Ga3AlP2As2 (space group Cm) (+0.75% uniaxial strain along [001]) was studied in PBE+D3(BJ), where its total energy per atom referenced to zero strain equals 0.469 meV atom⁻¹ and its applied uniaxial stress (σ > 0 for tension) equals 0.908 GPa.